Computed values

triclinic LaGeNbSe$_5$ (P1)
functional: r2SCAN+rVV10
cell volume per atom: 26 Å^3/atom

tetragonal Sb$_2$SiTe$_5$ (I4/mmm)
functional: r2SCAN+rVV10
cell volume per atom: 29 Å^3/atom

monoclinic Cu$_9$Mg$_8$Fe$_3$Sb$_4$O$_{27}$ (Cm)
functional: r2SCAN+U
cell volume per atom: 12 Å^3/atom

MgRu2Se5 (P63/mmc)
functional: r2SCAN+rVV10
cell volume per atom: 20 Å^3/atom

GdFeO3-type barium zirconium trisulfide
functional: r2SCAN+rVV10
cell volume per atom: 25 Å^3/atom

RhZn3As3 (P21)
functional: r2SCAN+rVV10
cell volume per atom: 19 Å^3/atom

CoNiB (Pnma)
functional: r2SCAN
cell volume per atom: 9 Å^3/atom

triclinic silicon sesquitelluride (P1)
functional: rev-vdW-DF2
cell volume per atom: 33 Å^3/atom